DFT results

We ran VASP (tuned hybrid, single points) on a hole carrier in the corundum phase of In2O3 with applied lattice strains of −2% and +1.3% and found that its polaron stabilization energy is 0.328 eV, its hopping barrier height is 0.244 eV and its optical trap depth is 1.57 eV.
We ran VASP (tuned hybrid, single points) on a positive charge carrier (hole) in SnO2 with the rutile structure and found that its polaron stabilization energy is 0.270 eV, its hopping barrier height is 0.364 eV and its optical trap depth is 1.80 eV.
When a hole carrier in the corundum phase of Al2O3 with applied lattice strains of +1% and −2% is calculated with our DFT code (PBEsol+U), the polaron stabilization energy is 0.487 eV, the hopping barrier height is 0.483 eV and the optical trap depth is 2.46 eV.
We ran HSE with exact exchange tuned to Koopmans' condition for each design on a hole in corundum Ga2O3 at strains of +1.2% and 0% and found that its polaron stabilization energy is 0.722 eV, its hopping barrier height is 0.106 eV, its optical trap depth is 2.31 eV and its residual energy E_res once the hole has left is 0.000 eV.